DFT results

PBE+U gives monoclinic FeSeS in P2/m, no. 10 (1/1 superlattice) (remark: doubtful) an electron effective mass of 0.69 electron masses.

DFT-r2SCAN gives Ba2ZrTiO6 in P4/mmm (2 + 2 superlattice) an electron effective mass of 0.73 electron masses.

PBE+D3(BJ) predicts that monoclinic Cd$_{4}$Zn$_{2}$Se$_{3}$S$_{3}$ in Pc, no. 7 (2/2 superlattice) has an electron effective mass of 0.10 electron masses.

SCAN predicts that trigonal CdZnSSe in P3m1, no. 156 has an electron effective mass of 0.13 electron masses.